{"formula": "HfC", "sg": "#225", "case": "Nb dissolved, chemical-potential range limited by precipitation of the pure elements or by vacancies forming spontaneously, without other compounds as competing phases", "xc": "PBEsol on r2SCAN geometries", "remark": "the same calculation in r2SCAN missed its lab check", "activation energy for Hf-vacancy-mediated diffusion at equilibrium under Hf-rich conditions, referenced to the most stable site [eV]": 14.24, "equilibrium activation energy Q for diffusion via Hf vacancies in the C-rich limit, measured from its lowest-energy site [eV]": 13.02}
{"formula": "HfB₂", "sg": "#191", "case": "Mn dissolved, chemical-potential range limited by precipitation of the pure elements or by vacancies forming spontaneously, without other compounds as competing phases", "xc": "PBEsol on r2SCAN geometries", "remark": "the same calculation in r2SCAN missed its lab check; may not be converged with the cell's size; this route is in doubt", "activation energy for Hf-vacancy-mediated diffusion at equilibrium under Hf-rich conditions, referenced to the most stable site [eV]": 10.55, "equilibrium activation energy Q for diffusion via Hf vacancies in the B-rich limit, measured from its lowest-energy site [eV]": 7.31}